Computed values

1. Tl2AgF7 (space group Cmmm, No. 65): r2SCAN mean electron mass 0.39 electron masses
2. Mg4Cu2In5 (space group P2/m, No. 10): r2SCAN bulk modulus 54 GPa
3. 3R-MoTe2: r2SCAN+rVV10 hole mass (in the ab plane) 1.3 m_e, hole mass (along c) 1.9 m_e
4. MgGaF5 (space group Immm, No. 71): r2SCAN with spin–orbit coupling valence spin splitting 0.00 meV, valence spin splitting coefficient α 0.00 eV Å, conduction spin splitting 0.00 meV, conduction spin splitting coefficient α 0.00 eV Å